First-principles data

formula; space group; case; method; remark; result
α-quartz SiO2; P3221; Mg on Si's site next to P on Si's site, in its lowest form at each charge; HSEsol; not checked against measurements; defect relaxation volume for q = 0 7.0 Å3
monoclinic HfO2(010) sandwiched between Mo(110) electrodes with 5.6 additional O atoms/nm²; -; "O atom (bonded to 1 Ti at 1.92 Å, 1 Mo at 2.01 Å and 1 Hf at 2.05 Å; bonded to the added Ti; 1.9 Å into the monoclinic HfO2(010) from the electrode's outer plane) at Ti on Hf's site (3.2 Å into the monoclinic HfO2(010) from the electrode's outer plane) in a stack"; DFT (r2SCAN); one small model of the interface; "oxygen net charge from Bader partitioning of the ground-state density -1.21 e; number of screening electrons drawn onto the core-hole atom in states within roughly 1 eV of the Fermi energy -0.02"
hydrogen-terminated Si(001)-2×1 surface; -; "reaction SiCl4(g) + H* → SiCl3* + HCl(g) (exchange with a surface group; the two bonds swap partners) at a surface Si atom, 2.36 nm² cell"; transition-state theory on HSE06-D3(BJ)//r2SCAN+rVV10; "not checked against measurements; another reaction may be faster"; "log10 of the rate constant in s⁻¹ from the adsorbed state at 800 °C 3.9; log10 of the rate constant in s⁻¹ from the adsorbed state at 1000 °C 5.3"
amorphous In-Zn oxide (In:Zn = 5:1); -; O atom (bonded to 3 In at 2.06 to 2.08 Å), defect-free, quenched sample 6; DFT (r2SCAN); "such values missed their lab check; a learned potential made the glass"; "¹⁷O C_Q 2.35 MHz; quadrupolar asymmetry parameter η_Q 0.76"
O diffusion in bulk Rh; -; -; DFT (r2SCAN); this method missed its lab check; activation energy for diffusion (including any defect formation energy) 1.53 eV
non-crystalline In2O3; -; "O atom (bonded to 3 In; 3.07 Å from the defect) at an O vacancy with one H 2.6 Å away (charge -1; as H on metal; the missing O was bonded to 4 In; the metals nearest to the vacant site are In at 1.8 Å, In at 2.1 Å, In at 2.3 Å, In at 3.0 Å and In at 3.9 Å)"; DFT (r2SCAN); "such values missed their lab check; a learned potential made the glass; it may ionize in a larger cell; metals trap two of the electrons, and in HSE06 such forms are almost never as stable as charge +1"; "¹⁷O C_Q 5.16 MHz; quadrupolar asymmetry parameter η_Q 0.33"
fluorinated α-Al2O3(0001), θ(F) = 10.2 nm⁻²; -; top Al atom (originally bonded to 3 F and 3 O) carrying 1 NMe2 (the surface has 1 F fewer), in a rebuilt form of the surface, 1.37 nm² cell; r2SCAN+rVV10; the surface has many rebuilt forms, and lower ones may exist; outward relaxation of the Al atom 0.06 angstrom
beta-Ga2O3; C2/m; manganese substitutional on gallium, octahedral Ga site, neutral, 4 unpaired electrons, averaged over directions; HSE06 (partly with r2SCAN force constants) + T-matrix and Boltzmann transport; "the same calculation in r2SCAN missed its lab check; leaves out scattering by the defect's spin or reorientation"; defect concentration at which κ_latt(300 K) is 10% below its defect-free value 2.6e+20 cm⁻³
gaseous As(OH)(OiPr)2; -; name: hydroxydiisopropoxyarsine; G0W0@ωB97X-D3(BJ)//ωB97X-D3(BJ); -; "binding energy of occupied level 1, counted from the highest, with levels of like energy grouped 9.9 eV; binding energy of occupied level 2, counted from the highest, with levels of like energy grouped 10.4 eV; binding energy of occupied level 3, counted from the highest, with levels of like energy grouped 11.0 eV; binding energy of occupied level 4, counted from the highest, with levels of like energy grouped 12.0 eV; binding energy of occupied level 5, counted from the highest, with levels of like energy grouped 12.4 eV; binding energy of occupied level 6, counted from the highest, with levels of like energy grouped 12.7 eV"
wurtzite GaN; P63mc; pair made of a scandium substitutional on gallium and interstitial nitrogen, charge +1, spin 1, about Cs symmetry, nucleus: Ga with 4 N at 1.95 to 1.96 Å, 3.62 Å from the atom with the most spin; r2SCAN on HSE06 geometries; "the isotropic part lacks core polarization; in a test radical the isotropic part was over 25% off the all-electron value"; "A_iso(⁶⁹Ga) -5.74 MHz; ⁶⁹Ga anisotropic hyperfine parameter b (A∥ = a + 2b) 0.45 MHz"
gas-phase proton-transfer ligand exchange between MoOCl3 and CH3CH(CH3)OH forming MoO(CH3CH(CH3)O)Cl2 + HCl; -; -; PBE0-D3(BJ)//ωB97X-D3(BJ); "the same calculation in ωB97M-V missed its lab check on activation energies; the saddle lies below the separated products"; activation enthalpy at 298 K relative to the separated reactants on the doublet surface -26.1 kJ mol⁻¹
In-Zn-O in the amorphous phase (In:Zn at. ratio 1:5); -; "Zn atom (neighbours O at 1.98, 2.02, 2.02 and 2.49 Å; H at 1.71 Å; nearest metal Zn at 3.12 Å; 1.71 Å from the defect) at interstitial H (charge -1; as H on metal; nearest metals Zn at 1.7 Å, In at 1.9 Å, In at 2.8 Å, Zn at 2.8 Å and Zn at 2.9 Å)"; HSE06 ΔSCF on r2SCAN geometries; "not checked against measurements; a learned potential made the glass; usually not the lowest form at this charge; without the cell's charged background, about 0.2 eV higher per unit of positive charge"; zinc 2p core-level binding energy minus its mean value in the film without defects -0.30 eV
initially clean Ir(100) after adsorption of 13.6 Cl atoms per nm²; -; reaction HCl(g) → Cl(surface) + 1/2 H2(g), 1.18 nm² cell; r2SCAN+rVV10; "this method missed its lab check; a rebuilt layer, which a real surface needn't reach"; mean energy of reaction for building up this coverage from zero -0.63 eV
alpha-quartz GeO2; P3121; Hf on Ge's site next to a vacancy of Ge, charge -1, spin 1/2, about C1 symmetry, nucleus: O with 1 O at 1.31 Å and 1 Ge at 1.85 Å, 1.31 Å from the atom with the most spin; hybrid DFT (HSE06); -; N_p↑ − N_p↓ in the atom's PAW sphere 0.251 electrons
Ga-Zn-O in the amorphous phase (Ga:Zn at. ratio 1:1); -; "Zn atom (bonded to 4 O; 2.31 Å from the defect) at interstitial H (charge +1; as a hydroxyl; nearest metals Zn at 2.3 Å, Zn at 2.3 Å, Ga at 2.4 Å, Zn at 2.5 Å and Ga at 3.0 Å)"; DFT (r2SCAN); "such values missed their lab check; a learned potential made the glass"; "C_Q (e²qQ/h) of ⁶⁷Zn 23.2 MHz; quadrupolar asymmetry parameter η_Q 0.42"
amorphous In-Ga-Zn oxide (In:Ga:Zn = 2:1:2); -; "O atom (neighbours Zn at 2.00 Å (which has 4 O), Zn at 2.08 Å (6 O), In at 2.11 Å (5 O), In at 2.16 Å (5 O); 2.46 Å from the defect) at an O vacancy (charge +2; the missing O was bonded to 2 In and 1 Zn; nearest metals In at 2.3 Å, Zn at 2.6 Å, Zn at 2.8 Å, In at 2.9 Å and Zn at 3.2 Å), 1 eV broadening, energy scale calibrated to ZnO's measured peak"; r2SCAN with half a core hole; "such values missed their lab check; a learned potential made the glass"; "O K-edge absorption onset at a cross section of 0.25 Mb 531.17 eV; absorption-weighted mean photon energy ⟨E⟩ at the O K edge from 528 to 548 eV 538.57 eV; E_peak (O K-edge XAS, peak 1 of 2) 535.8 eV; O K-edge NEXAFS peak energy (2nd peak out of 2) 539.4 eV"